{"formula": "BH3 adsorbed on Mo(110) with an O precoverage of 8.0 nm⁻²", "case": "periodic surface cell of 1.12 square nanometres", "xc": "rev-vdW-DF2", "remark": "the layer rearranges into a higher form than its reference, and a lower one may exist", "net Bader charge on the adsorbate [e]": -0.61, "work function change on adsorption [eV]": 0.06, "highest harmonic wavenumber of the adsorbate [cm-1]": 2237}
{"formula": "BHF adsorbate on Ir(211)", "xc": "rev-vdW-DF2", "remark": "some starts fell apart, so it may be short-lived", "net Bader charge on the adsorbate [e]": 0.06, "work function change on adsorption (one adsorbate per 1.09 nm²) [eV]": 0.35, "highest harmonic wavenumber of the adsorbate [cm-1]": 2418}
{"formula": "WO(OH) adsorbate on W(110)", "xc": "rev-vdW-DF2", "net Bader charge on the adsorbate [e]": -0.85, "work function change on adsorption (one adsorbate per 1.14 nm²) [eV]": -0.40, "highest harmonic wavenumber of the adsorbate [cm-1]": 3649}
{"formula": "Ni(iPr-dad) adsorbed on Si-terminated NiSi2(111)", "case": "iPr-dad: 1,4-diisopropyl-1,4-diazabutadiene", "xc": "rev-vdW-DF2", "net Bader charge on the adsorbate [e]": -1.16, "work function change on adsorption (one adsorbate per 1.54 nm²) [eV]": -0.82, "highest harmonic wavenumber of the adsorbate [cm-1]": 3070}